With DFT-PBEsol, we obtain for MgHgSi2As4 (#82) (keeping the MgHgSi2P4 lattice) a theoretical min. direct gap of 1.308 eV.
Calculations on Zn2SeTe (#31) with DFT-HSE06 yield a theoretical min. direct gap of 1.974 eV. In the lab, ZnSe0.5Te0.5 (alloy, F-43m) shows a band gap of 2.12 eV.
With r²SCAN+D3(BJ)-ATM, we obtain for Ga4Al4P3As5 (#8) (keeping the In4Al4P3As5 lattice) a theoretical min. direct gap of 1.268 eV.
With r²SCANh+SOC, we obtain for Ag8SF6 (#148) a theoretical min. direct gap of 1.115 eV.